amorphous InGaZnO4 (cooled at 270 K/ps), O atom (bonded to 1 In, 1 Ga and 1 Zn at 1.81 to 2.08 Å), defect-free, quenched sample 6; HSE06 on r²SCAN geometries (remark: such values missed their lab check; a learned potential made the glass); quadrupole coupling C_Q of ¹⁷O: 5.16 MHz
reactant complex of the gas-phase oxidative addition Ir(Me-amd)(CO)2 + HCl → IrH(Me-amd)Cl(CO)2, singlet; Me-amd: N,N'-dimethylacetamidinate; ωB97X-D3(BJ); entropy at 298 K and 1 bar relative to the separated reactants: -138.3 J/(mol K); total Hirshfeld charge on the first reactant's atoms: 0.11 e
Ti at the Σ11 [1-10] symmetric tilt grain boundary with (113) boundary plane in fcc Rh, sitting substitutionally on Rh positions, solute excess counted as 2.78 solute atoms per nm²; PBEsol + Landauer transport (remark: the same calculation in r2SCAN missed its lab check on pure metals' clean boundaries; may not be converged); specific resistance added to the clean boundary's: 0.116 fΩ m²; specific resistance: 0.318 fΩ m²; mean electron reflection probability: 42.7 %; Landauer conductance per area: 1.344 ×10¹⁵ S/m²
aqueous half-reaction [VOCl(OH)(H2O)2] + e⁻ ⇌ [VCl(OH)3(H2O)]⁻; LC-ωPBE-D3(BJ)/SMD//B3LYP-D4 with no outer waters and a literature proton hydration energy (remark: the same calculation in ωB97M-V/SMD missed its lab check; the method's mean absolute error on like measurements is 0.44 V); standard reduction potential vs SHE: 0.05 V
methylated a-SiO2 (SiOCH model, 2.8 Si-CH3/nm², 1.4 OH/nm²) after the reaction O-H* + MoCl5 → O-MoCl4* + HCl, H2 adsorbed, 1.45 nm² surface unit cell; transition-state theory on r²SCAN+rVV10 (remark: not checked against measurements; one patch of a glass that a learned potential made; the reference surface relaxed to a lower form; the slab may have a lower form); log10 of the prefactor of molecular desorption in s⁻¹ (250 °C): 11.8; log10 of the rate constant of molecular desorption in s⁻¹ (150 °C): 12.5; log10 of the rate constant of molecular desorption in s⁻¹ (250 °C): 12.3; log10 of the rate constant of molecular desorption in s⁻¹ (350 °C): 12.2; log10 of the rate constant of molecular desorption in s⁻¹ (450 °C): 12.1
adsorbate-free Ge-terminated Si(001) surface with 2×1 periodicity, reaction Si (second layer) + Ge (top layer) → Si (top layer) + Ge (second layer) (direct exchange between the top two layers; the two bonded atoms swap places directly, with no adatom or vacancy to help), surface cell area 2.36 nm²; HSE06-D3(BJ)//r²SCAN+rVV10 (remark: not checked against measurements); activation barrier: 1.81 eV; reverse barrier: 1.48 eV; overall barrier (largest rise from any state to a later one): 1.91 eV
bare W(110), ordered monolayer of the phosphonic acid C8H19O3P (R-PO(OH)2 → RPO3H* + ½ H2, R = octyl), 3.54 molecules per nm², 1 per cell; rev-vdW-DF2 (remark: this kind of calculation missed its lab check; such changes were mostly too negative); change in work function on coating: -2.16 eV
RuAl (Pm-3m), in shear on (110) along [1-11], other stresses relaxed; r2SCAN meta-GGA; strain energy (at 1.4% shear strain): 0.8 meV/atom; strain energy (at 3.5% shear strain): 5.2 meV/atom; strain energy (at 7% shear strain): 20.7 meV/atom; strain energy (at 10.5% shear strain): 46.4 meV/atom; strain energy (at 14% shear strain): 81.6 meV/atom; strain energy (at 17.5% shear strain): 125.3 meV/atom
gas-phase reaction SiCl(CH3)3 + Si(NH2)4 → Si(CH3)3(NH2) + SiCl(NH2)3, second reactant: a molecular model of an amino group; surface modeled: silicon nitride; ωB97X-D3(BJ); Si-Cl distance (reacting bond in the first reactant): 2.08 Å; Si-Cl Mayer bond order (reacting bond in the first reactant): 1.09; Hirshfeld charge on the Si in the first reactant: 0.39 e; Si-N distance (reacting bond in the second reactant): 1.72 Å; Si-N Mayer bond order (reacting bond in the second reactant): 1.18; Hirshfeld charge on the Si in the second reactant: 0.46 e
non-crystalline Al2O3 layer over a non-crystalline SiO2 underlayer, O atom (bonded to 1 Si at 1.66 Å and 2 Al at 1.90 to 1.92 Å; 2.4 Å from the defect's centre; 0.2 Å into the amorphous SiO2 from the interface) at an O vacancy (charge 0; 1.2 Å into the amorphous Al2O3 from the interface) in a stack; r²SCAN ΔSCF on HSE06 geometries (remark: atoms' shifts narrowly missed their lab check; one small model of the interface); core-level O 1s binding-energy shift (relative to the same atom without the defect): -0.02 eV
monoclinic HfO2 (P21/c), Al on Hf's site next to N on O's site, charge +2, on the O site with 3 Hf at 2.04 to 2.14 Å, atom: Hf with 6 O at 2.03 to 2.22 Å and 1 N at 2.43 Å, 2.2 Å from the defect; r2SCAN meta-GGA; Bader charge of Hf (ground state): 2.60 e; change in the Bader charge of Hf (from the perfect crystal): -0.05 e
gas-phase ion-pair formation e⁻ + BCl3(NCMe) → BCl3⁻ + MeCN⁺ + e⁻, NCMe: acetonitrile; B2GP-PLYP-D3(BJ)//ωB97X-D3(BJ) (remark: not checked against measurements); thermochemical threshold energy at 0 K: 11.93 eV